Relaxed structures from a DFT study of PF3 adsorbed on Ru/Si-terminated CsCl-type RuSi(110) precovered with 12.3 Si per nm²

They can include metastable forms and reference structures, such as a clean host or a free molecule. Learned potentials proposed many of the starting structures, and made any amorphous part.

A slab (F3PRu32Si44), relaxed in rev-vdW-DF2 with the first 32 atoms held:
80
Lattice="10.1525 0 0 -3.3842 9.5719 0 0 0 25" pbc="T T F"
Ru 0.846 1.196 6
Si 3.384 1.196 6
Ru 5.922 1.196 6
Si 8.46 1.196 6
Si 0 3.59 6
Ru 2.538 3.59 6
Si 5.076 3.59 6
Ru 7.614 3.59 6
Ru -0.846 5.982 6
Si 1.692 5.982 6
Ru 4.23 5.982 6
Si 6.768 5.982 6
Si -1.692 8.375 6
Ru 0.846 8.375 6
Si 3.384 8.375 6
Ru 5.922 8.375 6
Si 0 0 8.072
Ru 2.538 0 8.072
Si 5.076 0 8.072
Ru 7.614 0 8.072
Ru -0.846 2.393 8.072
Si 1.692 2.393 8.072
Ru 4.23 2.393 8.072
Si 6.768 2.393 8.072
Si -1.692 4.786 8.072
Ru 0.846 4.786 8.072
Si 3.384 4.786 8.072
Ru 5.922 4.786 8.072
Ru -2.538 7.179 8.072
Si 0 7.179 8.072
Ru 2.538 7.179 8.072
Si 5.076 7.179 8.072
Ru 7.629 3.577 10.131
Si 1.67 5.944 10.147
Ru -0.834 5.972 10.138
Ru 4.212 5.978 10.108
Si 6.808 6.006 10.149
Ru 0.837 8.4 10.123
Ru 5.923 8.374 10.123
Ru 0.835 1.192 10.161
Si 3.412 1.233 10.178
Ru 5.947 1.194 10.18
Si 8.446 1.167 10.163
Si -0.038 3.563 10.192
Ru 2.508 3.581 10.153
Si 5.091 3.622 10.167
Si 3.362 8.348 10.151
Si -1.662 8.417 10.176
Ru 5.978 4.897 12.147
Si 5.143 7.143 12.14
Si 0.005 7.168 12.144
Si 1.68 2.389 12.199
Ru 4.309 2.528 12.232
Si 6.752 2.554 12.245
Si 3.345 4.811 12.166
Ru 2.45 7.112 12.156
Ru -2.463 7.258 12.2
Si 6.776 9.538 12.22
Si 1.713 9.565 12.207
Ru 2.617 0.095 12.251
Ru 9.18 2.209 12.264
Ru 0.726 4.684 12.282
Si 8.416 4.774 12.257
Ru 4.208 9.366 12.291
Si 7.698 1.27 14.241
Si 3.937 7.813 14.235
Si 5.032 5.657 14.335
Si 3.893 0.083 14.522
Si -0.094 1.593 14.543
Si 5.318 1.967 14.505
Si 3.721 3.681 14.48
Si -1.812 6.953 14.542
Si 1.668 7.586 14.498
Si -1.83 9.323 14.485
Si 1.268 3.597 14.551
Si 0.252 5.718 14.557
F 7.404 4.439 15.581
P 6.736 5.997 15.826
F 6.134 7.561 16.22
F 6.744 5.682 17.388

A slab (F3PRu32Si44), relaxed in rev-vdW-DF2 with the first 32 atoms held:
80
Lattice="10.1525 0 0 -3.3842 9.5719 0 0 0 25" pbc="T T F"
Ru 0.846 1.196 6
Si 3.384 1.196 6
Ru 5.922 1.196 6
Si 8.46 1.196 6
Si 0 3.59 6
Ru 2.538 3.59 6
Si 5.076 3.59 6
Ru 7.614 3.59 6
Ru -0.846 5.982 6
Si 1.692 5.982 6
Ru 4.23 5.982 6
Si 6.768 5.982 6
Si -1.692 8.375 6
Ru 0.846 8.375 6
Si 3.384 8.375 6
Ru 5.922 8.375 6
Si 0 0 8.072
Ru 2.538 0 8.072
Si 5.076 0 8.072
Ru 7.614 0 8.072
Ru -0.846 2.393 8.072
Si 1.692 2.393 8.072
Ru 4.23 2.393 8.072
Si 6.768 2.393 8.072
Si -1.692 4.786 8.072
Ru 0.846 4.786 8.072
Si 3.384 4.786 8.072
Ru 5.922 4.786 8.072
Ru -2.538 7.179 8.072
Si 0 7.179 8.072
Ru 2.538 7.179 8.072
Si 5.076 7.179 8.072
Ru 5.946 1.189 10.135
Ru 7.631 3.58 10.111
Ru 4.211 5.98 10.109
Si 6.808 6 10.146
Ru 0.829 8.39 10.123
Si 3.353 8.355 10.129
Ru 5.938 8.367 10.125
Ru 0.845 1.193 10.165
Si 3.404 1.224 10.173
Si 8.449 1.177 10.152
Si -0.034 3.562 10.209
Ru 2.504 3.591 10.17
Si 5.096 3.628 10.152
Si 1.666 5.946 10.164
Ru -0.838 5.977 10.151
Si -1.664 8.415 10.187
Ru 6.007 4.899 12.132
Si 5.069 7.145 12.12
Si 5.086 0.016 12.196
Si 10.142 0.003 12.207
Ru 9.18 2.26 12.239
Si 1.711 2.389 12.245
Ru 4.348 2.493 12.178
Si 6.765 2.536 12.215
Si 3.348 4.814 12.21
Ru 2.458 7.135 12.156
Ru -2.481 7.247 12.232
Si -0.018 7.157 12.197
Ru 4.203 9.418 12.216
Ru 2.622 0.088 12.268
Ru 0.751 4.725 12.29
Si 8.448 4.788 12.281
Si 3.979 7.935 14.211
Si 7.641 1.208 14.255
Si 5.255 1.869 14.449
Si 5.385 5.938 14.351
Si -2.035 9.287 14.442
Si -0.155 1.635 14.512
Si 1.594 3.374 14.535
Si 4.026 3.866 14.455
Si 1.705 7.564 14.49
Si 0.373 9.557 14.536
Si 0.67 5.482 14.637
Si 7.444 7.029 14.656
F 8.215 4.334 15.117
P -1.241 5.754 15.833
F -0.592 7.065 16.674
F -1.559 5.075 17.242

A slab (F3PRu32Si44), relaxed in rev-vdW-DF2 with the first 32 atoms held:
80
Lattice="10.1525 0 0 -3.3842 9.5719 0 0 0 25" pbc="T T F"
Ru 0.846 1.196 6
Si 3.384 1.196 6
Ru 5.922 1.196 6
Si 8.46 1.196 6
Si 0 3.59 6
Ru 2.538 3.59 6
Si 5.076 3.59 6
Ru 7.614 3.59 6
Ru -0.846 5.982 6
Si 1.692 5.982 6
Ru 4.23 5.982 6
Si 6.768 5.982 6
Si -1.692 8.375 6
Ru 0.846 8.375 6
Si 3.384 8.375 6
Ru 5.922 8.375 6
Si 0 0 8.072
Ru 2.538 0 8.072
Si 5.076 0 8.072
Ru 7.614 0 8.072
Ru -0.846 2.393 8.072
Si 1.692 2.393 8.072
Ru 4.23 2.393 8.072
Si 6.768 2.393 8.072
Si -1.692 4.786 8.072
Ru 0.846 4.786 8.072
Si 3.384 4.786 8.072
Ru 5.922 4.786 8.072
Ru -2.538 7.179 8.072
Si 0 7.179 8.072
Ru 2.538 7.179 8.072
Si 5.076 7.179 8.072
Ru 7.627 3.581 10.132
Ru -0.833 5.972 10.14
Ru 4.22 5.974 10.116
Si 3.359 8.345 10.147
Ru 0.843 8.393 10.124
Ru 5.919 8.377 10.118
Ru 0.835 1.194 10.157
Si 3.414 1.232 10.17
Ru 5.944 1.193 10.176
Si 8.441 1.167 10.158
Si -0.037 3.563 10.191
Ru 2.509 3.582 10.152
Si 5.095 3.624 10.17
Si 1.67 5.946 10.153
Si 6.807 6.012 10.151
Si -1.657 8.421 10.162
Si 5.133 7.144 12.137
Ru 2.625 0.097 12.24
Si 1.684 2.384 12.199
Ru 4.304 2.522 12.226
Si 6.743 2.539 12.238
Si 3.344 4.801 12.174
Ru 5.995 4.903 12.167
Ru 2.458 7.105 12.166
Si 0.002 7.164 12.16
Ru -2.465 7.281 12.186
Si 6.76 9.547 12.205
Si 1.71 9.568 12.224
Ru 9.171 2.209 12.254
Ru 0.728 4.676 12.28
Si 8.423 4.775 12.25
Ru 4.199 9.371 12.274
Si 7.667 1.256 14.238
Si 5.012 5.627 14.317
Si 3.956 7.844 14.267
Si -1.926 9.169 14.399
Si 3.826 0.022 14.517
Si -0.115 1.528 14.517
Si 5.252 1.918 14.503
Si 1.225 3.559 14.546
Si 3.67 3.655 14.478
Si -1.951 6.775 14.522
Si 1.66 7.558 14.492
Si 0.222 5.697 14.556
P 6.621 5.71 16.007
F 7.577 4.434 16.181
F 5.541 5.07 17.072
F 7.014 6.792 17.134

A slab (Ru32Si44), relaxed in rev-vdW-DF2 with the first 32 atoms held:
76
Lattice="10.1525 0 0 -3.3842 9.5719 0 0 0 25" pbc="T T F"
Ru 0.846 1.196 6
Si 3.384 1.196 6
Ru 5.922 1.196 6
Si 8.46 1.196 6
Si 0 3.59 6
Ru 2.538 3.59 6
Si 5.076 3.59 6
Ru 7.614 3.59 6
Ru -0.846 5.982 6
Si 1.692 5.982 6
Ru 4.23 5.982 6
Si 6.768 5.982 6
Si -1.692 8.375 6
Ru 0.846 8.375 6
Si 3.384 8.375 6
Ru 5.922 8.375 6
Si 0 0 8.072
Ru 2.538 0 8.072
Si 5.076 0 8.072
Ru 7.614 0 8.072
Ru -0.846 2.393 8.072
Si 1.692 2.393 8.072
Ru 4.23 2.393 8.072
Si 6.768 2.393 8.072
Si -1.692 4.786 8.072
Ru 0.846 4.786 8.072
Si 3.384 4.786 8.072
Ru 5.922 4.786 8.072
Ru -2.538 7.179 8.072
Si 0 7.179 8.072
Ru 2.538 7.179 8.072
Si 5.076 7.179 8.072
Ru 7.638 3.57 10.113
Ru -0.84 5.983 10.135
Ru 4.213 5.975 10.116
Si 6.806 6.013 10.137
Si 3.358 8.349 10.145
Ru 0.842 8.389 10.136
Ru 5.914 8.378 10.118
Ru 0.846 1.192 10.163
Si 3.409 1.235 10.178
Ru 5.937 1.191 10.155
Si 8.443 1.173 10.157
Si -0.027 3.564 10.197
Ru 2.511 3.586 10.163
Si 5.093 3.621 10.156
Si 1.674 5.949 10.158
Si -1.66 8.421 10.168
Ru 6.035 4.895 12.119
Si 5.086 7.141 12.146
Si 5.091 0.011 12.23
Ru 9.195 2.238 12.246
Si 1.697 2.402 12.239
Ru 4.328 2.522 12.206
Si 6.76 2.515 12.222
Si 3.355 4.809 12.221
Si 8.444 4.772 12.234
Ru 2.479 7.104 12.189
Si -0.003 7.166 12.173
Ru -2.493 7.285 12.186
Ru 4.19 9.415 12.246
Si 6.75 9.56 12.198
Ru 2.63 0.098 12.259
Ru 0.734 4.721 12.26
Si 7.655 1.229 14.264
Si 3.977 7.873 14.252
Si 5.593 5.909 14.353
Si -2 9.122 14.379
Si 3.785 0.007 14.537
Si -0.101 1.572 14.505
Si 5.233 1.921 14.474
Si 1.367 3.603 14.539
Si 3.971 3.936 14.488
Si 0.077 5.635 14.547
Si 1.603 7.51 14.473
Si -2.241 6.709 14.566
